DFT results

formula; space group; system; functional; longitudinal modulus CL as entered in AMSET [GPa]
YSc3O6; P2_1/m, monoclinic; temperature: 300, carriers: electrons, doping: 19; r²SCAN; 304
BaSr4Au2O8; I4/mmm, tetragonal; temperature: 300, carriers: electrons, doping: 19; r²SCAN; 151
Cu2CdGeSeS3; Cm; temperature: 300, carriers: electrons, doping: 19; r²SCAN; 112
MgCdSn2As4; I-4; temperature: 300, carriers: holes, doping: 19; strained cells' stresses (r2SCAN+rVV10); 90
Ga2GeO5; Cmcm, orthorhombic; temperature: 300, carriers: electrons, doping: 19; r²SCAN; 316
HfTiO4; P-1, triclinic; temperature: 300, carriers: electrons, doping: 19; r²SCAN; 283
CuCd2GaTe4; I-42m; temperature: 300, carriers: holes, doping: 19; strained cells' stresses (r2SCAN+rVV10); 74
Ca4Al6O13; I-43m, cubic; temperature: 300, carriers: electrons, doping: 19; r²SCAN; 148
In3AlO6; R-3, rhombohedral; temperature: 300, carriers: electrons, doping: 19; r²SCAN; 288
Pb2Ti3O8; C2/m; temperature: 300, carriers: electrons, doping: 19; strained cells' stresses (r2SCAN+rVV10); 149